DFT results

Task: estimate the HSE06 result for a (100)-oriented surface of GaZr₃O in Cmcm, No. 63 (thickness t = 6.9 Å).
Answer: density of states within about 0.2 eV of the Fermi level 0.467 states/eV per atom

Task: estimate the HISS result for a (110)-oriented surface of SnPt₂LaP in P4/nmm, No. 129 (thickness t = 4.5 Å) (remark: doubtful).
Answer: density of states within about 0.2 eV of the Fermi level 0.474 states/eV per atom

Task: estimate the PBEsol result for a (100)-oriented surface of CuAgBaSb₂ in P4/nmm, No. 129 (thickness t = 4.7 Å).
Answer: density of states within about 0.2 eV of the Fermi level 0.445 states/eV per atom

Q: What does r2SCAN give for the (100) surface of ZrNiSi in Imm2 (7.8 Å film)?
A: The density of states within about 0.2 eV of the Fermi level is 0.733 states/eV per atom.

Q: What does HISS give for a (101̄0)-oriented surface of GaCu₃Ca₂ in P6₃/mmc, No. 194 (thickness t = 4.6 Å)?
A: The density of states within about 0.2 eV of the Fermi level is 0.503 states/eV per atom.

Task: estimate the PBEsol result for a (010)-oriented surface of Zn₂Ag₃Mg₃ in Immm, No. 71 (thickness t = 11.2 Å) (remark: doubtful).
Answer: density of states within about 0.2 eV of the Fermi level 0.269 states/eV per atom

Task: estimate the HSE06 result for a (101)-oriented surface of InAu₄Sc₅ in P4/mmm, No. 123 (thickness t = 9.9 Å).
Answer: density of states within about 0.2 eV of the Fermi level 0.516 states/eV per atom

Task: estimate the N12 result for a (110) film of TaRh2Al (about 10 Å thick, with Sn for the outermost Al).
Answer: density of states within about 0.2 eV of the Fermi level 0.589 states/eV per atom

Q: What does optB88-vdW give for La3RhSe2 in I4/mmm?
A: The density of states within about 0.2 eV of the Fermi level is 0.707 states/eV per atom.

Q: What does HSE06 give for a (101̄0)-oriented surface of Cu₅Mg in R32, No. 155 (thickness t = 5.2 Å)?
A: The density of states within about 0.2 eV of the Fermi level is 0.321 states/eV per atom.

Q: What does LDA give for a (100)-cut slab of Pb₂Pd (t ≈ 14 Å, outermost Pb atoms replaced with In)?
A: The density of states within about 0.2 eV of the Fermi level is 0.570 states/eV per atom.

Q: What does vdW-DF2 give for a (101̄0)-oriented surface of InMgCa in P6̄2m, No. 189 (thickness t = 13.8 Å) (remark: doubtful)?
A: The density of states within about 0.2 eV of the Fermi level is 0.640 states/eV per atom.